Simulation summary

Compound	Symmetry	Method	Formation energy from the elements [eV/atom]	observed
rock salt cadmium oxide	-	RPA@r2SCAN	-1.26	formation enthalpy -258.2 kJ/mol (monteponite)
Mn3Fe5Co	Imm2	PET-OMat-S (machine-learned potential)	0.05	-